U3B2N2 (R-3m), anion: N | r²SCAN | hydrolysis reaction energy ΔE for NH3 generation: -2.71 eV per H₂O